Relaxed structures from a DFT study of randomly placed Cu atoms on Ni sites in NiSi (Pnma); 12.0 per 100 lattice sites, or 24% of the Ni sites

They can include metastable forms, forms that only their symmetry keeps from distorting, and reference structures, such as a clean host or a free molecule. Many lattices were held, and may come from another functional. Learned potentials proposed many of the starting structures, and made any amorphous part.

A periodic cell (23 Cu, 73 Ni and 96 Si atoms), relaxed in PBEsol with the lattice free:
192
Lattice="-0.0008 6.8195 -11.0713 -10.2406 -6.8275 -5.5406 -10.2401 6.8278 5.5394" pbc="T T T"
Ni -10.27 -0.827 -14.867
Si -11.911 0.77 -14.263
Si -13.72 2.551 -13.335
Si -8.544 2.562 -13.307
Ni -10.173 0.846 -12.801
Ni -10.172 4.242 -12.807
Ni -5.063 4.248 -12.809
Ni -15.289 4.263 -12.847
Ni -7.597 0.837 -12.111
Ni -12.749 0.87 -12.091
Ni -12.735 4.274 -12.124
Ni -7.634 4.283 -12.095
Si -11.18 -0.861 -11.617
Si -11.105 2.555 -11.58
Si -6.061 2.587 -11.56
Si -16.305 5.959 -11.621
Si -6.052 5.963 -11.594
Si -11.113 5.908 -11.533
Si -9.317 -2.577 -10.676
Si -14.469 4.323 -10.692
Si -14.474 0.771 -10.629
Si -9.304 0.875 -10.617
Si -9.312 4.25 -10.566
Si -4.207 4.262 -10.608
Cu -12.89 2.583 -10.09
Ni -12.825 -0.863 -10.031
Ni -7.757 -0.864 -10.045
Ni -7.72 2.547 -10.022
Ni -17.947 5.955 -10.031
Ni -12.843 5.964 -10.026
Ni -7.72 5.992 -10.017
Ni -2.607 5.975 -10.026
Cu -10.348 -4.232 -9.324
Cu -10.305 -0.883 -9.335
Ni -10.292 2.536 -9.345
Cu -15.418 2.577 -9.348
Cu -5.198 2.567 -9.288
Cu -15.443 5.936 -9.293
Ni -10.281 5.943 -9.32
Cu -5.187 5.953 -9.293
Si -6.822 0.809 -8.769
Si -11.952 0.866 -8.789
Si -11.853 4.272 -8.784
Si -6.849 4.276 -8.756
Si -1.64 4.266 -8.81
Si -17.088 7.722 -8.822
Si -11.865 7.65 -8.779
Si -11.973 -2.532 -8.704
Si -17.067 4.271 -8.721
Si -6.794 7.698 -8.745
Si -8.538 -0.894 -7.829
Si -13.721 -0.841 -7.801
Si -13.709 2.538 -7.767
Si -8.564 2.588 -7.83
Si -3.421 2.557 -7.807
Si -18.817 5.979 -7.81
Si -13.651 5.953 -7.809
Si -8.598 5.967 -7.807
Si -3.425 5.956 -7.774
Si -13.695 9.422 -7.834
Si -8.626 9.383 -7.773
Ni -10.184 -2.541 -7.263
Cu -10.173 0.844 -7.302
Ni -15.309 0.862 -7.272
Ni -5.065 0.855 -7.301
Ni -5.074 4.275 -7.281
Ni -5.058 7.634 -7.284
Cu -15.312 7.679 -7.307
Ni -10.178 7.669 -7.275
Ni -10.199 4.233 -7.236
Ni -15.302 4.274 -7.239
Ni -10.192 11.095 -7.244
Ni -12.734 0.848 -6.557
Ni -7.662 0.843 -6.576
Ni -2.5 4.247 -6.568
Ni -17.849 4.252 -6.565
Ni -12.754 7.707 -6.597
Ni -7.634 7.668 -6.56
Ni -7.642 11.079 -6.558
Ni -12.773 -2.562 -6.536
Cu -7.592 -2.593 -6.531
Cu -12.726 4.243 -6.491
Ni -7.642 4.271 -6.55
Cu -12.684 11.116 -6.524
Si -11.122 -4.266 -6.084
Si -6.014 2.554 -6.107
Si -6.005 9.371 -6.129
Si -11.176 -0.888 -5.988
Si -6.026 -0.81 -6.03
Si -16.253 2.558 -6.008
Si -16.281 5.942 -5.979
Si -11.135 6.009 -6.019
Si -6.058 5.961 -6.02
Si -11.091 9.343 -5.994
Si -11.098 12.852 -5.983
Si -11.11 2.526 -5.938
Si -9.288 -5.984 -5.073
Si -14.458 0.846 -5.057
Si -4.229 0.789 -5.104
Si -9.367 4.301 -5.051
Si -4.225 4.334 -5.102
Si -9.351 7.641 -5.053
Si -14.51 -2.531 -5.048
Si -9.358 -2.544 -5.034
Si -9.338 0.814 -5.008
Si -14.482 4.273 -4.976
Si -14.409 7.68 -5.043
Si -9.354 11.129 -5.039
Cu -12.844 -4.279 -4.523
Ni -7.73 -4.231 -4.504
Ni -12.873 -0.861 -4.511
Ni -7.73 -0.87 -4.502
Ni -17.974 2.539 -4.51
Ni -12.861 2.535 -4.496
Cu -2.617 2.545 -4.522
Cu -7.714 2.559 -4.521
Ni -12.847 5.987 -4.512
Ni -7.746 5.97 -4.502
Ni -12.836 9.391 -4.503
Cu -7.715 9.37 -4.536
Cu -10.313 -4.294 -3.759
Ni -10.287 -0.864 -3.786
Ni -15.444 -0.834 -3.818
Ni -5.195 -0.847 -3.807
Ni -15.412 2.541 -3.802
Ni -10.261 2.567 -3.778
Cu -5.175 2.56 -3.795
Ni -15.409 6.013 -3.798
Ni -10.308 5.973 -3.799
Ni -5.163 5.964 -3.792
Ni -10.266 9.379 -3.81
Si -11.869 0.841 -3.3
Si -16.982 4.257 -3.325
Si -11.937 4.265 -3.307
Si -11.897 7.683 -3.263
Si -6.763 -2.561 -3.246
Si -11.895 -2.495 -3.222
Si -6.802 0.774 -3.199
Si -1.667 0.763 -3.218
Si -16.99 0.877 -3.229
Si -6.796 4.334 -3.199
Si -6.773 7.616 -3.22
Si -13.729 -0.872 -2.338
Si -8.606 -0.857 -2.267
Si -3.507 -0.843 -2.313
Si -18.81 2.537 -2.306
Si -8.565 2.51 -2.256
Si -13.732 2.591 -2.305
Si -13.71 5.967 -2.287
Si -8.569 6.02 -2.295
Si -3.454 2.543 -2.202
Si -8.614 9.38 -2.248
Cu -10.178 4.303 -1.8
Ni -10.196 7.644 -1.756
Ni -10.184 11.109 -1.771
Ni -15.278 0.843 -1.731
Ni -10.213 0.842 -1.723
Ni -5.069 0.856 -1.748
Ni -15.341 4.278 -1.744
Ni -5.063 4.261 -1.739
Ni -12.75 4.255 -1.057
Cu -12.726 0.835 -1.018
Ni -7.638 0.843 -1.007
Ni -2.498 0.818 -1.03
Ni -17.851 0.881 -1.033
Ni -7.659 4.262 -1.037
Ni -12.753 7.67 -1.041
Ni -7.614 7.698 -1.034
Si -11.138 9.38 -0.597
Si -16.215 2.521 -0.475
Si -11.086 2.573 -0.493
Si -5.996 2.56 -0.511
Si -11.179 6.004 -0.456
Si -6.013 5.975 -0.533
Si -4.232 0.824 0.437
Si -14.507 4.314 0.438
Si -9.345 7.717 0.437
Si -14.484 0.819 0.489
Si -9.372 0.803 0.481
Si -9.398 4.28 0.485
Cu -12.863 2.592 0.986
Cu -7.758 2.579 0.997
Ni -12.868 5.943 1.029
Cu -7.741 5.963 1.011
Ni -10.29 2.545 1.725
Ni -5.153 2.529 1.711
Ni -15.392 2.56 1.714
Ni -10.249 6.013 1.727
Si -11.83 4.308 2.275
Si -6.747 4.256 2.332
Si -8.606 5.985 3.316
Ni -10.179 7.696 3.793

A periodic cell (23 Cu, 73 Ni and 96 Si atoms), relaxed in PBEsol with the lattice free:
192
Lattice="0.0016 0.0006 -11.0347 -10.1853 -10.3325 0.0021 -10.1844 10.3316 0.0008" pbc="T T T"
Si -14.405 -2.534 -10.551
Si -4.166 -2.548 -10.556
Si -9.254 4.261 -10.59
Si -4.201 4.263 -10.552
Si -9.254 7.771 -10.554
Si -9.266 -6.002 -10.521
Si -9.269 -2.587 -10.528
Si -4.216 0.808 -10.539
Si -19.454 0.852 -10.497
Si -14.389 0.873 -10.456
Si -9.286 0.861 -10.533
Si -14.331 4.289 -10.544
Cu -12.795 -4.286 -10.075
Ni -7.722 -7.728 -10.001
Ni -7.682 -4.289 -9.973
Ni -17.879 -0.859 -9.999
Ni -12.776 -0.868 -10.026
Ni -7.708 -0.869 -10.004
Ni -2.593 -0.823 -9.996
Ni -7.685 2.542 -9.992
Ni -2.617 2.54 -9.996
Ni -12.773 2.568 -10.041
Ni -12.778 6.023 -9.99
Ni -7.72 6.038 -10.02
Ni -10.22 -7.755 -9.29
Ni -15.328 -4.323 -9.345
Ni -10.24 -4.296 -9.314
Cu -5.17 -4.304 -9.274
Ni -10.225 -0.86 -9.308
Ni -5.147 -0.881 -9.307
Ni -15.363 -0.849 -9.318
Cu -5.174 2.549 -9.257
Ni -15.363 2.624 -9.318
Ni -10.239 2.602 -9.325
Cu -10.258 6.007 -9.299
Ni -10.226 9.458 -9.298
Si -11.836 -6.066 -8.841
Si -16.918 -2.589 -8.794
Si -11.775 -2.553 -8.784
Si -6.762 0.795 -8.751
Si -1.611 0.848 -8.753
Si -16.95 0.879 -8.828
Si -11.792 0.861 -8.835
Si -11.842 4.267 -8.787
Si -6.8 4.324 -8.842
Si -11.908 7.788 -8.804
Si -6.782 -6.047 -8.739
Si -6.76 -2.532 -8.747
Si -13.63 -0.901 -7.88
Si -13.64 2.634 -7.874
Si -8.509 -7.79 -7.776
Si -8.516 -4.254 -7.784
Si -13.648 -4.237 -7.837
Si -8.556 -0.857 -7.764
Si -3.467 -0.865 -7.768
Si -18.68 -0.823 -7.791
Si -8.57 2.541 -7.809
Si -3.385 2.506 -7.778
Si -13.617 6.045 -7.758
Si -8.486 5.995 -7.793
Cu -10.126 -6.036 -7.274
Ni -15.23 -2.549 -7.252
Cu -15.219 0.877 -7.272
Cu -5.044 4.285 -7.259
Cu -10.121 7.764 -7.316
Ni -10.112 -9.495 -7.234
Ni -10.123 -2.574 -7.224
Ni -5.048 -2.579 -7.236
Ni -5.039 0.833 -7.238
Ni -10.149 0.851 -7.245
Ni -15.234 4.31 -7.221
Ni -10.138 4.324 -7.221
Ni -7.607 -6.01 -6.559
Ni -17.784 -2.598 -6.584
Ni -17.729 0.867 -6.556
Cu -12.688 0.857 -6.56
Ni -7.592 0.862 -6.55
Ni -12.672 7.747 -6.555
Cu -12.687 -5.994 -6.542
Cu -12.662 -2.552 -6.5
Ni -7.583 -2.563 -6.538
Ni -2.498 0.837 -6.529
Cu -12.661 4.28 -6.492
Cu -7.545 4.258 -6.514
Si -11.088 -7.817 -6.009
Si -10.99 -4.272 -5.975
Si -6.003 -4.293 -6.011
Si -16.109 -4.226 -5.999
Si -16.204 -0.885 -5.995
Si -11.015 -0.852 -5.972
Si -6.009 -0.864 -6.009
Si -0.929 -0.839 -5.993
Si -5.975 2.478 -5.954
Si -16.201 2.629 -5.979
Si -11.017 2.557 -5.987
Si -11.08 6.052 -5.995
Si -9.291 7.831 -5.059
Si -9.242 -5.983 -5.005
Si -9.258 -2.572 -4.989
Si -4.196 -2.589 -5.029
Si -14.442 -2.516 -4.984
Si -19.423 0.823 -5.043
Si -4.183 0.834 -5.012
Si -14.387 0.867 -4.962
Si -9.26 0.859 -5.008
Si -9.327 4.233 -5.012
Si -14.407 4.314 -4.975
Si -4.259 4.262 -4.962
Ni -7.721 -7.744 -4.479
Cu -12.804 -4.285 -4.505
Ni -7.685 -4.267 -4.487
Ni -17.875 -0.882 -4.479
Ni -12.768 -0.865 -4.483
Ni -7.691 -0.855 -4.471
Ni -2.624 -0.893 -4.496
Ni -12.775 2.568 -4.508
Ni -7.695 2.563 -4.468
Ni -2.584 2.616 -4.482
Ni -12.766 6.04 -4.467
Cu -7.715 6.038 -4.503
Ni -15.33 -4.298 -3.793
Ni -10.246 -4.309 -3.771
Ni -5.143 -4.289 -3.79
Ni -10.222 -0.852 -3.778
Ni -5.162 -0.87 -3.803
Ni -15.356 -0.817 -3.773
Ni -5.149 2.533 -3.77
Ni -15.346 2.584 -3.787
Ni -10.243 2.559 -3.767
Cu -10.219 6.049 -3.753
Ni -10.234 9.486 -3.791
Cu -10.229 -7.741 -3.748
Si -6.77 -6.003 -3.305
Si -11.806 0.849 -3.278
Si -1.679 0.818 -3.343
Si -16.984 0.867 -3.283
Si -11.845 4.282 -3.265
Si -6.767 4.264 -3.263
Si -11.848 -6.014 -3.189
Si -16.899 -2.556 -3.223
Si -6.724 -2.571 -3.248
Si -11.783 -2.542 -3.217
Si -6.736 0.844 -3.235
Si -11.845 7.798 -3.229
Si -8.531 -4.293 -2.266
Si -18.713 -0.897 -2.265
Si -13.628 -0.924 -2.309
Si -8.546 -0.86 -2.255
Si -3.502 -0.898 -2.278
Si -3.414 2.543 -2.309
Si -13.581 2.601 -2.332
Si -13.597 6.078 -2.282
Si -8.463 -7.698 -2.219
Si -13.626 -4.263 -2.222
Si -8.553 2.561 -2.242
Si -8.51 6.024 -2.163
Cu -15.216 4.313 -1.769
Cu -5.026 4.297 -1.768
Cu -10.14 -9.472 -1.73
Ni -10.117 -6.034 -1.713
Ni -15.23 -2.578 -1.714
Ni -10.102 -2.585 -1.722
Ni -5.045 -2.604 -1.718
Ni -5.031 0.844 -1.714
Cu -15.224 0.889 -1.744
Ni -10.147 0.857 -1.702
Ni -10.132 4.314 -1.743
Ni -10.128 7.743 -1.721
Ni -12.687 4.311 -1.063
Ni -12.7 -6.055 -1.035
Ni -7.576 -5.98 -1.025
Ni -17.759 -2.574 -1.02
Ni -12.675 -2.567 -1.025
Ni -7.595 -2.573 -1.034
Cu -12.682 0.842 -1.008
Ni -7.602 0.833 -1.029
Cu -2.446 0.837 -1.006
Ni -17.791 0.854 -1.048
Ni -7.552 4.281 -1.037
Ni -12.675 7.772 -1.024
Si -11.038 -4.301 -0.537
Si -6.037 -4.267 -0.5
Si -16.211 -0.871 -0.49
Si -11.044 -0.902 -0.482
Si -6.016 -0.875 -0.502
Si -6.036 2.525 -0.514
Si -16.236 2.599 -0.455
Si -11.058 2.619 -0.505
Si -11.125 6.021 -0.543
Si -6.01 6.058 -0.48
Si -11.064 -7.681 -0.427
Si -11.053 9.395 -0.433

A periodic cell (23 Cu, 73 Ni and 96 Si atoms), relaxed in PBEsol with the lattice free:
192
Lattice="5.1104 -0.0068 -11.1278 10.2112 6.8249 5.5634 5.1082 -13.6465 -0.009" pbc="T T T"
Si 5.964 -2.644 -10.67
Ni 7.626 -7.65 -10.079
Ni 7.628 -4.237 -10.076
Cu 7.612 -0.862 -10.102
Cu 10.163 -11.077 -9.383
Cu 10.127 -7.705 -9.354
Ni 10.193 -4.271 -9.376
Cu 5.065 -0.866 -9.362
Si 13.681 -9.37 -8.878
Si 8.503 -9.387 -8.823
Si 8.548 -5.917 -8.818
Si 8.61 -2.596 -8.79
Si 8.604 0.847 -8.758
Si 6.724 -7.632 -7.894
Si 6.754 -4.255 -7.862
Si 11.887 -4.27 -7.854
Si 11.865 -0.853 -7.86
Si 11.905 -11.046 -7.833
Si 11.859 -7.673 -7.842
Si 6.812 -0.9 -7.783
Ni 10.243 -9.392 -7.261
Cu 15.385 -9.381 -7.315
Ni 10.27 -5.966 -7.319
Ni 15.381 -5.974 -7.294
Ni 5.164 -2.568 -7.298
Ni 10.296 -2.566 -7.305
Cu 5.17 0.849 -7.337
Ni 10.298 0.851 -7.308
Cu 7.714 -9.379 -6.579
Ni 7.725 -5.99 -6.623
Ni 12.822 -5.984 -6.613
Ni 7.722 -2.59 -6.585
Ni 12.87 -2.561 -6.627
Ni 7.685 0.869 -6.588
Ni 12.84 0.851 -6.635
Ni 12.794 4.237 -6.639
Cu 12.863 -9.355 -6.532
Si 9.291 -4.275 -6.105
Si 9.28 -0.854 -6.109
Si 14.397 2.547 -6.058
Si 14.381 5.907 -6.069
Si 9.332 -11.108 -5.985
Si 9.339 -7.634 -6.028
Si 14.447 -7.597 -5.98
Si 14.409 -4.306 -6.027
Si 4.234 -0.895 -6.048
Si 14.409 -0.824 -6.014
Si 9.318 2.477 -6.016
Si 11.174 -2.55 -5.156
Si 5.972 -9.407 -5.072
Si 11.143 -5.988 -5.11
Si 16.27 -5.99 -5.065
Si 6.038 -5.938 -5.138
Si 6.03 -2.568 -5.066
Si 11.179 0.845 -5.134
Si 16.241 0.875 -5.068
Si 11.157 4.275 -5.059
Si 11.072 -9.376 -5.026
Si 16.2 -2.543 -4.971
Si 6.034 0.854 -5.017
Cu 2.48 -0.862 -4.572
Ni 7.605 -11.101 -4.527
Ni 7.587 -7.694 -4.54
Ni 12.712 -7.685 -4.513
Ni 17.848 -7.709 -4.509
Ni 7.634 -4.292 -4.522
Ni 12.709 -4.283 -4.532
Ni 17.827 -4.258 -4.523
Ni 12.717 -0.853 -4.514
Ni 7.62 -0.843 -4.523
Ni 7.621 2.588 -4.493
Ni 12.706 2.56 -4.522
Ni 10.17 -11.097 -3.807
Ni 15.283 -7.705 -3.815
Cu 5.009 -7.641 -3.81
Ni 10.166 -7.646 -3.828
Ni 5.075 -4.288 -3.844
Ni 15.26 -4.295 -3.839
Cu 10.148 -4.233 -3.818
Ni 5.049 -0.861 -3.832
Cu 10.139 -0.851 -3.823
Ni 15.252 -0.816 -3.818
Cu 10.147 2.533 -3.772
Ni 15.264 2.556 -3.825
Si 8.596 -9.378 -3.303
Si 8.553 -6.018 -3.3
Si 13.697 -6.001 -3.289
Si 18.671 -5.978 -3.271
Si 3.519 -2.603 -3.292
Si 8.453 -2.557 -3.279
Si 13.692 -2.573 -3.324
Si 3.48 0.868 -3.252
Si 13.672 0.879 -3.278
Si 13.643 -9.339 -3.237
Si 8.482 0.852 -3.225
Si 13.649 4.215 -3.237
Si 6.787 -11.049 -2.332
Si 6.775 -7.715 -2.318
Si 11.838 -7.666 -2.291
Si 16.963 -7.691 -2.287
Si 11.917 -4.362 -2.331
Si 16.92 -4.298 -2.312
Si 6.742 -4.243 -2.323
Si 1.655 -0.904 -2.335
Si 6.73 -0.86 -2.283
Si 11.908 -0.767 -2.316
Si 6.75 2.576 -2.28
Si 11.885 2.554 -2.252
Ni 5.129 -9.379 -1.758
Ni 10.267 -9.379 -1.757
Cu 10.281 -2.53 -1.785
Ni 5.173 0.86 -1.757
Ni 15.376 0.911 -1.767
Ni 5.2 -5.965 -1.732
Ni 10.235 -5.965 -1.735
Ni 15.365 -6.003 -1.743
Ni 5.154 -2.574 -1.714
Ni 15.353 -2.57 -1.741
Ni 10.242 0.843 -1.743
Ni 10.262 4.247 -1.748
Ni 7.731 -9.38 -1.074
Ni 12.81 -9.377 -1.053
Ni 12.836 -5.995 -1.055
Ni 17.936 -5.964 -1.057
Ni 2.595 0.816 -1.089
Cu 7.735 -5.98 -1.015
Cu 2.644 -2.585 -1.014
Ni 7.716 -2.563 -1.049
Cu 12.817 -2.571 -1.045
Ni 7.687 0.859 -1.037
Ni 12.825 0.866 -1.039
Ni 12.815 4.268 -1.032
Si 9.341 -11.095 -0.553
Si 14.475 -0.799 -0.582
Si 9.342 -7.725 -0.471
Si 14.416 -7.703 -0.505
Si 4.203 -7.616 -0.513
Si 14.435 -4.309 -0.488
Si 9.313 -4.249 -0.477
Si 4.285 -0.815 -0.501
Si 9.273 -0.808 -0.459
Si 9.272 2.556 -0.506
Si 14.402 2.573 -0.481
Si 4.251 -4.303 -0.448
Si 5.977 -12.81 0.373
Si 6.011 -9.335 0.376
Si 11.151 -6.02 0.437
Si 11.074 4.212 0.447
Si 11.124 -9.391 0.473
Si 6.023 -5.95 0.525
Si 16.205 -5.944 0.455
Si 6.03 -2.564 0.496
Si 11.072 -2.574 0.506
Si 6.006 0.862 0.494
Si 11.089 0.903 0.457
Cu 7.599 -11.122 0.988
Ni 7.599 -7.692 1.037
Ni 12.723 -7.718 1.015
Ni 12.695 -4.259 1.019
Ni 7.591 -0.828 1.037
Cu 12.738 -0.815 1.004
Ni 7.601 2.558 1.034
Ni 12.705 2.57 1.031
Ni 7.638 -4.269 1.069
Ni 10.176 -7.668 1.729
Ni 15.285 -7.698 1.69
Ni 15.263 -4.268 1.731
Ni 5.052 -0.859 1.733
Ni 10.177 -0.851 1.715
Ni 5.045 2.564 1.717
Ni 10.13 2.562 1.721
Cu 10.137 -4.317 1.788
Si 13.642 -5.995 2.197
Si 8.539 -6.035 2.322
Si 13.646 -2.624 2.301
Si 8.507 -2.505 2.268
Si 8.582 0.85 2.272
Si 8.566 4.256 2.288
Si 13.664 0.968 2.363
Si 11.894 -7.647 3.232
Si 11.865 -0.741 3.239
Si 6.78 2.523 3.221
Si 11.797 2.536 3.231
Si 11.92 -4.354 3.264
Cu 15.375 -5.984 3.717
Cu 10.287 -2.549 3.801
Ni 10.242 0.842 3.832
Ni 10.265 4.258 3.812
Ni 12.848 -6.001 4.515
Cu 12.783 -2.522 4.549
Ni 12.815 0.903 4.54
Si 14.399 -4.27 5.06
